Calculated properties

We ran TASK on cubic AlNaRb2Cl6 (Fm-3m) and found that its theoretical E_gap is 6.87 eV.
We ran GGA-PBEsol on hexagonal PbFe (P6/mmm) and found that its theoretical E_gap is 0.00 eV.
When ecandrewsite (zinc metatitanate) (biaxially strained by +2.4% in the (0001) plane, cell otherwise fixed) is calculated with HISS, the theoretical E_gap is 5.45 eV. Experiment gives unstrained ZnTiO3 (R-3) a band gap of 3.1 eV.
We ran SCAN0 on monoclinic SnMgLi2Se4 (P2/m) and found that its theoretical E_gap is 1.45 eV. Measurements on SnMgLi2Se4 (orthorhombic) find a band gap of 2.62 eV.
We ran HSE06 on tetragonal Zn2MgS3 (P-4m2) and found that its theoretical E_gap is 3.62 eV.
When MgCdInBi (Pmmm) (-1.6% uniaxial strain along [001]) is calculated with HSE06, the theoretical E_gap is 0.00 eV.
When WSi3C4 (Amm2) is calculated with HSE12s, the theoretical E_gap is 0.00 eV.
When orthorhombic Sn4Se2STe (Cmmm) is calculated with mTASK, the theoretical E_gap is 0.00 eV.
We ran HSE06 on KHS (Cmcm) and found that its theoretical E_gap is 4.28 eV.
When orthorhombic Al5P3Se3 (Pmm2) is calculated with r²SCAN, the theoretical E_gap is 1.25 eV.
When rhombohedral Be4NaAs3 (R-3m) is calculated with GGA-PBEsol, the theoretical E_gap is 0.37 eV.
When tetragonal MnK2Cl4Br2 (I4/mmm) (-1.2% equibiaxial strain in (001)) is calculated with DD-r2SCANH, the theoretical E_gap is 2.06 eV.